SevenNet-l3i5 (machine-learned potential) run on LaPtAl4Ge2 (R-3m) finished: elastic stiffness coefficient c44 = 28.17 GPa, Poisson's ratio (Voigt–Reuss–Hill average) = 0.365, longitudinal sound speed in the polycrystalline material = 4.620 km s⁻¹, polycrystalline shear wave velocity = 2.128 km s⁻¹, Debye temperature ΘD from the average sound velocity = 259.6 K
Stillinger-Weber (force field) run on Hg5SSe4 (I-4m2) finished: elastic stiffness coefficient c44 = 23.86 GPa, Poisson's ratio (Voigt–Reuss–Hill average) = 0.339, longitudinal sound speed in the polycrystalline material = 3.148 km s⁻¹, polycrystalline shear wave velocity = 1.555 km s⁻¹, Debye temperature ΘD from the average sound velocity = 172.2 K
MACE-MPA-0 (machine-learned potential) run on NbPt6Sn (P4/mmm) finished: elastic stiffness coefficient c44 = 52.58 GPa, Poisson's ratio (Voigt–Reuss–Hill average) = 0.369, longitudinal sound speed in the polycrystalline material = 4.084 km s⁻¹, polycrystalline shear wave velocity = 1.858 km s⁻¹, Debye temperature ΘD from the average sound velocity = 245.5 K
PET-OMat-S (machine-learned potential) run on Ba2VS2Se2 (I4/mmm) finished: elastic stiffness coefficient c44 = 19.92 GPa, Poisson's ratio (Voigt–Reuss–Hill average) = 0.277, longitudinal sound speed in the polycrystalline material = 4.194 km s⁻¹, polycrystalline shear wave velocity = 2.329 km s⁻¹, Debye temperature ΘD from the average sound velocity = 259.3 K
PET-OMat-S (machine-learned potential) run on SrNbNiAs2 (I-4m2) finished: elastic stiffness coefficient c44 = 23.27 GPa, Poisson's ratio (Voigt–Reuss–Hill average) = 0.344, longitudinal sound speed in the polycrystalline material = 4.002 km s⁻¹, polycrystalline shear wave velocity = 1.950 km s⁻¹, Debye temperature ΘD from the average sound velocity = 236.2 K
PET-OMAD-S (machine-learned potential) run on Na2PbSe2 (P-3m1) finished: elastic stiffness coefficient c44 = 21.47 GPa, Poisson's ratio (Voigt–Reuss–Hill average) = 0.281, longitudinal sound speed in the polycrystalline material = 3.301 km s⁻¹, polycrystalline shear wave velocity = 1.823 km s⁻¹, Debye temperature ΘD from the average sound velocity = 201.8 K
PET-OMAD-S (machine-learned potential) run on ScCdPt2In2 (P-4m2) finished: elastic stiffness coefficient c44 = 13.10 GPa, Poisson's ratio (Voigt–Reuss–Hill average) = 0.414, longitudinal sound speed in the polycrystalline material = 3.473 km s⁻¹, polycrystalline shear wave velocity = 1.332 km s⁻¹, Debye temperature ΘD from the average sound velocity = 161.8 K
SevenNet-0 (machine-learned potential) run on BaLaAu2Sn2 (P-3m1) finished: elastic stiffness coefficient c44 = 14.52 GPa, Poisson's ratio (Voigt–Reuss–Hill average) = 0.342, longitudinal sound speed in the polycrystalline material = 2.808 km s⁻¹, polycrystalline shear wave velocity = 1.376 km s⁻¹, Debye temperature ΘD from the average sound velocity = 149.0 K
DFT-PBEsol run on Rb3BiF6 (R3) finished: elastic stiffness coefficient c44 = 10.36 GPa, Poisson's ratio (Voigt–Reuss–Hill average) = 0.330, longitudinal sound speed in the polycrystalline material = 2.889 km s⁻¹, polycrystalline shear wave velocity = 1.455 km s⁻¹, Debye temperature ΘD from the average sound velocity = 173.1 K
PET-OMAD-S (machine-learned potential) run on CaMgPH (P4/nmm) finished: elastic stiffness coefficient c44 = 32.97 GPa, Poisson's ratio (Voigt–Reuss–Hill average) = 0.233, longitudinal sound speed in the polycrystalline material = 5.983 km s⁻¹, polycrystalline shear wave velocity = 3.529 km s⁻¹, Debye temperature ΘD from the average sound velocity = 454.9 K
optB88-vdW run on RuRhInSn (F-43m) finished: elastic stiffness coefficient c44 = 44.45 GPa, Poisson's ratio (Voigt–Reuss–Hill average) = 0.375, longitudinal sound speed in the polycrystalline material = 4.360 km s⁻¹, polycrystalline shear wave velocity = 1.952 km s⁻¹, Debye temperature ΘD from the average sound velocity = 252.6 K
PET-OMat-S (machine-learned potential) run on MgYCu2 (P4/mmm) finished: elastic stiffness coefficient c44 = 32.95 GPa, Poisson's ratio (Voigt–Reuss–Hill average) = 0.316, longitudinal sound speed in the polycrystalline material = 4.190 km s⁻¹, polycrystalline shear wave velocity = 2.174 km s⁻¹, Debye temperature ΘD from the average sound velocity = 274.1 K
MACE-MPA-0 (machine-learned potential) run on Ca2PdAuP2 (P-6m2) finished: elastic stiffness coefficient c44 = 30.00 GPa, Poisson's ratio (Voigt–Reuss–Hill average) = 0.316, longitudinal sound speed in the polycrystalline material = 4.485 km s⁻¹, polycrystalline shear wave velocity = 2.325 km s⁻¹, Debye temperature ΘD from the average sound velocity = 283.4 K
hybrid DFT (HSE06) run on Mg2ScAl (P4/mmm) finished: elastic stiffness coefficient c44 = 54.32 GPa
PET-OMat-S (machine-learned potential) run on La3TeS2 (P-3m1) finished: elastic stiffness coefficient c44 = 52.81 GPa, Poisson's ratio (Voigt–Reuss–Hill average) = 0.308, longitudinal sound speed in the polycrystalline material = 4.237 km s⁻¹, polycrystalline shear wave velocity = 2.233 km s⁻¹, Debye temperature ΘD from the average sound velocity = 244.6 K
SevenNet-l3i5 (machine-learned potential) run on CdTiBr6 (R-3) finished: elastic stiffness coefficient c44 = 9.94 GPa, Poisson's ratio (Voigt–Reuss–Hill average) = 0.281, longitudinal sound speed in the polycrystalline material = 2.606 km s⁻¹, polycrystalline shear wave velocity = 1.438 km s⁻¹, Debye temperature ΘD from the average sound velocity = 153.3 K
PET-MAD-S 1.6+D3(BJ) (machine-learned potential) run on CdHg2Zn3Te6 (P3m1) finished: elastic stiffness coefficient c44 = 15.66 GPa, Poisson's ratio (Voigt–Reuss–Hill average) = 0.323, longitudinal sound speed in the polycrystalline material = 3.235 km s⁻¹, polycrystalline shear wave velocity = 1.654 km s⁻¹, Debye temperature ΘD from the average sound velocity = 175.1 K
PET-MAD-S 1.6 (machine-learned potential) run on La2Sc2Si2N (I4/mmm) finished: elastic stiffness coefficient c44 = 18.03 GPa, Poisson's ratio (Voigt–Reuss–Hill average) = 0.289, longitudinal sound speed in the polycrystalline material = 4.933 km s⁻¹, polycrystalline shear wave velocity = 2.685 km s⁻¹, Debye temperature ΘD from the average sound velocity = 319.8 K
MACE-MPA-0 (machine-learned potential) run on FePtNi (I4mm) finished: elastic stiffness coefficient c44 = 111.3 GPa, Poisson's ratio (Voigt–Reuss–Hill average) = 0.321, longitudinal sound speed in the polycrystalline material = 4.921 km s⁻¹, polycrystalline shear wave velocity = 2.527 km s⁻¹, Debye temperature ΘD from the average sound velocity = 357.9 K
DFT-PBEsol run on RuPdZnGa (F-43m) finished: elastic stiffness coefficient c44 = 105.7 GPa, direction-averaged Drude plasma frequency = 5.478 eV, orientation-averaged ρλ product = 11.78 10⁻¹⁶ Ω m², Poisson's ratio (Voigt–Reuss–Hill average) = 0.310, longitudinal sound speed in the polycrystalline material = 5.452 km s⁻¹, polycrystalline shear wave velocity = 2.861 km s⁻¹
MACE-MPA-0 (machine-learned potential) run on Zn2NiSi (P6_3/mmc) finished: elastic stiffness coefficient c44 = 44.22 GPa, Poisson's ratio (Voigt–Reuss–Hill average) = 0.327, longitudinal sound speed in the polycrystalline material = 5.499 km s⁻¹, polycrystalline shear wave velocity = 2.791 km s⁻¹, Debye temperature ΘD from the average sound velocity = 389.9 K
PET-OMat-S+D3(BJ) (machine-learned potential) run on Al3BN2P2 (P-4m2) finished: elastic stiffness coefficient c44 = 112.9 GPa, Poisson's ratio (Voigt–Reuss–Hill average) = 0.262, estimated Vickers hardness (empirical correlation) = 12.33 GPa, longitudinal sound speed in the polycrystalline material = 9.237 km s⁻¹, polycrystalline shear wave velocity = 5.248 km s⁻¹, Debye temperature ΘD from the average sound velocity = 744.1 K
PET-MAD-S 1.6 (machine-learned potential) run on Hf4SeS (P-6m2) finished: elastic stiffness coefficient c44 = 90.70 GPa, Poisson's ratio (Voigt–Reuss–Hill average) = 0.249, longitudinal sound speed in the polycrystalline material = 4.184 km s⁻¹, polycrystalline shear wave velocity = 2.420 km s⁻¹, Debye temperature ΘD from the average sound velocity = 294.1 K
MACE-MPA-0 (machine-learned potential) run on Nb4Rh (R-3m) finished: elastic stiffness coefficient c44 = 78.38 GPa, Poisson's ratio (Voigt–Reuss–Hill average) = 0.372, longitudinal sound speed in the polycrystalline material = 5.900 km s⁻¹, polycrystalline shear wave velocity = 2.664 km s⁻¹, Debye temperature ΘD from the average sound velocity = 346.3 K
DFT-PBEsol run on Nb2WMo (Fm-3m) finished: elastic stiffness coefficient c44 = 72.60 GPa, Poisson's ratio (Voigt–Reuss–Hill average) = 0.335, longitudinal sound speed in the polycrystalline material = 5.537 km s⁻¹, polycrystalline shear wave velocity = 2.758 km s⁻¹, Debye temperature ΘD from the average sound velocity = 362.8 K
SevenNet-0 (machine-learned potential) run on BeGeN2 (I-42d) finished: elastic stiffness coefficient c44 = 167.4 GPa, Poisson's ratio (Voigt–Reuss–Hill average) = 0.254, longitudinal sound speed in the polycrystalline material = 8.500 km s⁻¹, polycrystalline shear wave velocity = 4.883 km s⁻¹, Debye temperature ΘD from the average sound velocity = 766.1 K
hybrid DFT (HSE06) run on LiCu3TiTe4 (P-43m) finished: elastic stiffness coefficient c44 = 15.05 GPa, Poisson's ratio (Voigt–Reuss–Hill average) = 0.314, longitudinal sound speed in the polycrystalline material = 3.229 km s⁻¹, polycrystalline shear wave velocity = 1.681 km s⁻¹, Debye temperature ΘD from the average sound velocity = 190.2 K
SevenNet-0 (machine-learned potential) run on NbPd2Al (P4/mmm) finished: elastic stiffness coefficient c44 = 42.27 GPa, Poisson's ratio (Voigt–Reuss–Hill average) = 0.408, longitudinal sound speed in the polycrystalline material = 4.429 km s⁻¹, polycrystalline shear wave velocity = 1.742 km s⁻¹, Debye temperature ΘD from the average sound velocity = 235.0 K
SevenNet-0 (machine-learned potential) run on Zr3Ti3MgSe2 (P-62m) finished: elastic stiffness coefficient c44 = 36.75 GPa, Poisson's ratio (Voigt–Reuss–Hill average) = 0.402, longitudinal sound speed in the polycrystalline material = 4.705 km s⁻¹, polycrystalline shear wave velocity = 1.907 km s⁻¹, Debye temperature ΘD from the average sound velocity = 242.5 K
PET-MAD-S 1.6 (machine-learned potential) run on KTlSi (P-6m2) finished: elastic stiffness coefficient c44 = 10.76 GPa, Poisson's ratio (Voigt–Reuss–Hill average) = 0.213, longitudinal sound speed in the polycrystalline material = 3.213 km s⁻¹, polycrystalline shear wave velocity = 1.940 km s⁻¹, Debye temperature ΘD from the average sound velocity = 201.3 K
PET-MAD-S 1.6 (machine-learned potential) run on BaCaLi2Zn2 (P-3m1) finished: elastic stiffness coefficient c44 = 8.98 GPa, Poisson's ratio (Voigt–Reuss–Hill average) = 0.331, longitudinal sound speed in the polycrystalline material = 3.285 km s⁻¹, polycrystalline shear wave velocity = 1.651 km s⁻¹, Debye temperature ΘD from the average sound velocity = 183.6 K
DFT-PBEsol run on BeHg2Zn2Te5 (R3m) finished: elastic stiffness coefficient c44 = 17.27 GPa, Poisson's ratio (Voigt–Reuss–Hill average) = 0.318, longitudinal sound speed in the polycrystalline material = 3.312 km s⁻¹, polycrystalline shear wave velocity = 1.710 km s⁻¹, Debye temperature ΘD from the average sound velocity = 184.9 K